When SrO (Fm-3m) is measured, the electron mass is 0.77 m_e (polaron, Hall mobility). We ran LDA (VWN) on rocksalt strontium oxide and found that its electron effective mass is 0.50 electron masses. We ran GGA-PBEsol on monoclinic Ac4N2O2BrCl (Cm) and found that its electron effective mass is 0.32 electron masses. We ran MN15-L on monoclinic ZrSn2S4Se2 (Cm) and found that its electron effective mass is 0.69 electron masses. When orthorhombic BaPb2O3 (Immm) is calculated with LDA, the electron effective mass is 0.26 electron masses. We ran r²SCAN on tetragonal BeCdGe2As4 (I-4) and found that its electron effective mass is 0.21 electron masses. We ran rSCAN on rhombohedral SrSnTe2 (R-3m) and found that its electron effective mass is 0.22 electron masses. When Sr2PdO4 (Cmmm) is calculated with SCAN+rVV10, the electron effective mass is 1.64 electron masses. We ran r2SCAN+D3(BJ)-ATM on CSbO3 (R-3m) and found that its electron effective mass is 0.39 electron masses. We ran GGA-PBEsol on BeZn3Se2Te2 (Pmm2) and found that its electron effective mass is 0.12 electron masses. When Sr6SnS8 (Fm-3m) is calculated with GGA-PBEsol, the electron effective mass is 0.36 electron masses. We ran r²SCAN on tetragonal BeCd4S5 (I-4m2) and found that its electron effective mass is 0.20 electron masses. We ran AM05 on monoclinic NaLiSnO3 (C2) and found that its electron effective mass is 0.42 electron masses. When NaBaAs (F-43m) is calculated with PBEsol+D3(BJ), the electron effective mass is 0.21 electron masses. When Cs2SbOF5 (I4mm) is calculated with AM05, the electron effective mass is 0.84 electron masses. We ran r²SCAN on SnZrICl5 (P1) (remark: doubtful: this method may have relaxed the cell to another structure than the given one) and found that its electron effective mass is 1.38 electron masses. We ran GGA-PBEsol on rhombohedral RbCs4AuP2 (R-3m) and found that its electron effective mass is 0.49 electron masses. When cubic Cs2AgRhCl6 (Fm-3m) is calculated with GGA-PBEsol, the electron effective mass is 0.41 electron masses. When BeZnCd2S4 (P-42m) is calculated with PBEsol+D3(BJ), the electron effective mass is 0.20 electron masses. We ran PBEsol+SOC on orthorhombic Cs2PdBr3Cl (Amm2) (remark: doubtful) and found that its electron effective mass is 1.27 electron masses. We ran GGA-PBEsol on monoclinic Na2ZnGeS3Te (Cm) and found that its electron effective mass is 0.22 electron masses. When monoclinic MgCd2ZnO4 (Pm) is calculated with GGA-PBEsol, the electron effective mass is 0.13 electron masses. We ran GGA-PBEsol on tetragonal CaSrZnN2 (I4mm) and found that its electron effective mass is 0.35 electron masses. We ran r2SCAN+D4 on monoclinic CsGaSe2 (C2/c) and found that its electron effective mass is 0.67 electron masses. We ran r2SCAN+D3(BJ)-ATM on rhombohedral CsKNb2O6 (R3m) and found that its electron effective mass is 1.37 electron masses.